{"formula": "niobium nickel selenide (NbNiSe3)", "sg": "P21/m, No. 11", "xc": "r2SCAN+rVV10", "energy of formation [eV/atom]": -0.66}
{"formula": "thallium iron oxide (Tl2Fe2O7)", "sg": "R-3m, No. 166", "xc": "r2SCAN+U", "energy of formation [eV/atom]": -1.07}
{"formula": "CoSb2O6", "sg": "P321", "xc": "r2SCAN+U", "energy of formation [eV/atom]": -1.56}
{"formula": "indium chromium chloride (In2CrCl4)", "sg": "I4/mmm, No. 139", "xc": "r2SCAN+U+rVV10", "energy of formation [eV/atom]": -1.08}
{"formula": "LuBr2Cl", "sg": "C2", "xc": "r2SCAN+rVV10", "energy of formation [eV/atom]": -2.25}
{"formula": "BaSb2Se4", "sg": "Cmcm", "xc": "r2SCAN+rVV10", "energy of formation [eV/atom]": -0.87}
{"formula": "lanthanum palladium gallium antimonide (La2Pd4Ga3Sb)", "sg": "P-4m2, No. 115", "xc": "DFT-r2SCAN", "energy of formation [eV/atom]": -0.88}
{"formula": "LaCu3Ti4O12", "sg": "Im-3", "xc": "r2SCAN+U", "energy of formation [eV/atom]": -2.67}
{"formula": "HfCd intermetallic", "sg": "P4/nmm, No. 129", "xc": "DFT-r2SCAN", "energy of formation [eV/atom]": -0.10}
{"formula": "C24H21F2NO3", "sg": "P1", "xc": "r2SCAN+rVV10", "energy of formation [eV/atom]": -0.23}
{"formula": "Hf2PtGa2 intermetallic", "sg": "P4/mbm, No. 127", "xc": "DFT-r2SCAN", "energy of formation [eV/atom]": -0.84}
{"formula": "rubidium indium neptunium oxide (Rb2InNp3O12)", "sg": "C2/m, No. 12", "xc": "r2SCAN+U", "energy of formation [eV/atom]": -2.56}
{"formula": "Mg2InBi intermetallic", "sg": "P21/m, No. 11", "xc": "r2SCAN+rVV10", "energy of formation [eV/atom]": -0.14}
{"formula": "Rb2HgPu3O12", "sg": "P-1", "xc": "r2SCAN+U", "energy of formation [eV/atom]": -2.16}
{"formula": "Cs6SI4", "sg": "R-3c, No. 167", "xc": "r2SCAN+rVV10", "energy of formation [eV/atom]": -1.62}
{"formula": "Sr4AgGa intermetallic", "sg": "P4/mmm, No. 123", "xc": "DFT-r2SCAN", "energy of formation [eV/atom]": -0.23}